Simulation summary

methylated a-SiO2 (SiOCH model) with 2.8 Si-CH3 and 1.4 OH per nm², reaction O-H* + Ru(EtCp)(dmpd) → O-Ru(EtCp)* + Hdmpd (Ru(EtCp)(dmpd) = (2,4-dimethylpentadienyl)(ethylcyclopentadienyl)ruthenium) at a full inhibitor layer of acetic acid (bound by AcOH + OH* → C2H3O2* + H2O; 0.7 per nm²), 1.45 nm² cell | HSE06-D3(BJ)//r²SCAN+rVV10 (remark: not checked against measurements; one patch of a glass that a learned potential made; the slab may have a lower form; the top may be a constrained point on the way into the layer) | apparent barrier (transition state vs. separated reactants): 0.84 eV | E_TS(inhibited) − E_TS(uninhibited), each at its best site: 0.51 eV
clean W(110), tetrakis(dimethylamido)hafnium adsorbed on a full inhibitor layer of butyltrihydroxysilane (bound by Si(nBu)(OH)3 → SiC4H11O3* + ½ H2; 5.4 per nm²), 1.48 nm² cell, gas at 10 Pa | transition-state theory on rev-vdW-DF2//r²SCAN+rVV10 (remark: not checked against measurements; with estimated vibrations) | log10 of the equilibrium fractional coverage by the intact molecule at 250 °C, ignoring reactions: -11.4
amorphous HfO2 surface bearing 6.7 OH groups per nm², reaction [C3H4F3S]* + HfCl4 → Cl* + [C3H4F3S]HfCl3 at a full inhibitor layer of CF3C2H4SH (bound by CF3C2H4SH + OH* → C3H4SF3* + H2O; 3.3 per nm²), less one molecule per cell,, 1.19 nm² cell, gas at 10 Pa | transition-state theory on HSE06-D3(BJ)//r²SCAN+rVV10 (remark: not checked against measurements; from a constrained structure, not a true saddle; in the adsorbed product the ligand only bridges to the surface; one patch of a glass that a learned potential made; the constraint may raise the top; the products lie above the transition state; with estimated vibrations) | log10 of the net rate per site in s⁻¹ at 150 °C, ignoring competing reactions: -8.7 | log10 of the net rate per site in s⁻¹ at 250 °C, ignoring competing reactions: -4.4 | log10 of the net rate per site in s⁻¹ at 350 °C, ignoring competing reactions: -1.7
clean C54-TiSi2(001) surface, reaction C6H6N* + H2O → aniline + OH* at a full inhibitor layer of aniline (bound by aniline → C6H6N* + H*; 4.5 per nm²), 1.57 nm² cell, gas at 10 Pa | transition-state theory on r²SCAN+rVV10 (remark: this method missed its lab check on layers' densities and losses; a higher saddle may lie on the way; a lower path may exist; the saddle may be that of another motion; the slab has a lower form) | Arrhenius activation energy referenced to the adsorbed state at 250 °C: 0.95 eV | log10(ν / s⁻¹) of the reaction out of the adsorbed state at 250 °C: 12.6 | log10 of the forward rate constant from the adsorbed state (s⁻¹) at 250 °C: 3.5 | lg(k_rev/s⁻¹), T = 250 °C: 4.9 | log10 of the reaction probability per surface collision at 250 °C: -6.0